formula  symmetry  case  method  remark  calculated band gap [eV]
Rh₅Ge₂Si  Pbam  (100) surface, film 10.7 angstroms in thickness  hybrid DFT (HSE06)  -  0.00
yttrium hafnium nitride YHfN₂  R3̄m  (112̄0) surface, film 9.8 angstroms in thickness  optB88-vdW  -  0.00
VSiSb  P4/nmm  -  DFT (LDA)  -  0.00
calcium bismuth sulfide CaBi₂S₄  R3̄m  free-standing 2D crystal, layer count 2  rVV10  -  1.06
scandium indium nitride Sc₂InN₃  Pmmn  (010) surface, film 9.1 angstroms in thickness  hybrid DFT (HSE06)  -  2.15
indium niobium oxide InNbO₃  R3̄  -  rVV10  -  0.97
magnesium manganese fluoride MgMnF₄  C2/c  (001) surface, film 3.6 angstroms in thickness  PBEsol+DMFT  -  7.30
lead tin cadmium selenide PbSnCdSe₃  C2  -  TPSS  -  0.00
palladium iridium telluride PdIrTe₃  Cmc2₁  (010) surface, film 10.4 angstroms in thickness  hybrid DFT (HSE06)  -  0.00
BaAuNiSn2  -  (100) film, about 9 Å thick (on the ordered crystal's own axes), with In for the outermost Sn  hybrid DFT (HSE06)  -  0.00
Ba2ThCu2Se5  C2/m  (010) surface, 8.4 Å film  HSEsol  -  2.00
RbBS₂  R3̄c  (112̄0) surface, film 7.9 angstroms in thickness  hybrid DFT (HSE06)  -  3.70
zinc cadmium mercury telluride ZnCdHg₂Te₄  P4̄2m  -  N12-SX  -  0.73
intermetallic Sr₄ZnIn₃  P4/mmm  (110) surface, film 5.6 angstroms in thickness  hybrid DFT (HSE06)  -  0.00
La5Ga2  Ibam  -  HSE03  -  0.00
magnesium lanthanum palladium silicide MgLaPdSi₂  I4̄m2  (100) surface, film 6.3 angstroms in thickness  TASK  -  0.00
zirconium nickel germanide Zr₄NiGe  I422  (100) surface, film 6.5 angstroms in thickness  HSEsol  -  0.00
TiRu5Si4  P4/mmm  (110) surface, 4.2 Å film  DFT (PBEsol)  -  0.00
molybdenum ruthenium telluride Mo₂RuTe₄  P1̄  (001) surface, film 14.1 angstroms in thickness  DFT (PBEsol)  doubtful: the gap is so narrow that the bands may be crossed or inverted  0.06
intermetallic LiCaBi  Pnma  (100) surface, film 15.4 angstroms in thickness  rMS-RPBEl  -  0.60
intermetallic BaMg₃  Fm3̄m  -  vdW-DF-cx  -  0.00
Pb₅Se₂Te₃  I4/mmm  (100) surface, film 8.9 angstroms in thickness  DFT (r2SCAN)  -  1.04
intermetallic Y₂ZnAl  P4/mmm  (110) surface, film 7.5 angstroms in thickness  N12  -  0.00
HfZrVTe₄Se₂  P1  -  PBEsol+DMFT  -  0.00